DFT results

Formula  Case  Method  Remark  Result
bare Ru(0001)  tetraisopropoxohafnium adsorbed on a full inhibitor layer of (dimethylamino)trimethylsilane (bound by SiMe3(NMe2) → SiC5H14N* + ½ H2; 1.9 per nm²), 1.57 nm² cell  transition-state theory on r2SCAN+rVV10  not checked against measurements; with estimated vibrations  Arrhenius Ea for molecular desorption at 250 °C 0.74 eV; log10 of the pre-exponential for desorption of the adsorbed molecule without reaction, in s⁻¹, at 250 °C 19.9; log10 of the first-order rate constant for molecular desorption in s⁻¹ at 150 °C 11.0; log10 of the first-order rate constant for molecular desorption in s⁻¹ at 250 °C 12.7
bare (100) face of TiN  RuO4 adsorbed on a full inhibitor layer of hexafluoroacetylacetone (enol) (bound by Hhfac → C5HO2F6* + ½ H2; 2.8 per nm²), less one molecule per cell,, slab cell with a surface area of 1.78 nm²  transition-state theory on rev-vdW-DF2//r2SCAN+rVV10  not checked against measurements; its electronic state is in doubt; with estimated vibrations  Arrhenius Ea for molecular desorption at 250 °C 6.18 eV; log10 of the first-order rate constant for molecular desorption in s⁻¹ at 150 °C -55.8; log10 of the first-order rate constant for molecular desorption in s⁻¹ at 250 °C -41.7; log10 of the first-order rate constant for molecular desorption in s⁻¹ at 350 °C -32.2
hydroxylated (-111) surface of monoclinic HfO2 with terminal and bridging OH coverages of 2.3 and 2.3 nm⁻², respectively  MoCl5 adsorbed, slab cell with a surface area of 1.31 nm²  transition-state theory on r2SCAN+rVV10  not checked against measurements; includes a rearrangement of the surface  Arrhenius Ea for molecular desorption at 250 °C 3.10 eV; log10 of the pre-exponential for desorption of the adsorbed molecule without reaction, in s⁻¹, at 250 °C 17.4; log10 of the first-order rate constant for molecular desorption in s⁻¹ at 150 °C -19.5; log10 of the first-order rate constant for molecular desorption in s⁻¹ at 250 °C -12.4; log10 of the first-order rate constant for molecular desorption in s⁻¹ at 350 °C -7.6; log10 of the first-order rate constant for molecular desorption in s⁻¹ at 450 °C -4.2
amorphous SiO2 with 4.1 OH/nm² after O-H* + Ru(cymene)(chd) → O-Ru(cymene)(chd·H)*  H2 adsorbed, slab cell with a surface area of 1.45 nm²  transition-state theory on r2SCAN+rVV10  not checked against measurements; one patch of a glass that a learned potential made; the precursor's own reaction is doubtful; the slab has a lower form  Arrhenius Ea for molecular desorption at 250 °C 0.05 eV; log10 of the pre-exponential for desorption of the adsorbed molecule without reaction, in s⁻¹, at 250 °C 12.1; log10 of the first-order rate constant for molecular desorption in s⁻¹ at 150 °C 11.5; log10 of the first-order rate constant for molecular desorption in s⁻¹ at 250 °C 11.6; log10 of the first-order rate constant for molecular desorption in s⁻¹ at 350 °C 11.6; log10 of the first-order rate constant for molecular desorption in s⁻¹ at 450 °C 11.7